DFT results

Compound	Symmetry	Theory	Result
FeLa6Cl11	C2/m	r²SCAN+rVV10	me* (8° from [001]) 44 m0
YAsOSe2	P4/nmm	r²SCAN+rVV10	cell volume per atom 20.4 A^3/atom
CuNi5	Cmmm	DFT (r2SCAN)	computed E_gap 0.00 eV
Ba3As2O	Pbam	r²SCAN+rVV10	elastic constant C11 65.4 GPa; elastic constant C12 19.6 GPa; elastic constant C13 32.3 GPa; elastic constant C22 56.6 GPa; elastic constant C23 31.7 GPa; elastic constant C33 90.1 GPa